DFT results

r2SCAN+DMFT on the frontier bands at 600 K predicts that Rb2VCl6 (I4/mmm, tetragonal) (bands: r2scan, kelvin: 600) has an instantaneous local moment along one axis by DMFT on the frontier bands of 1 μB.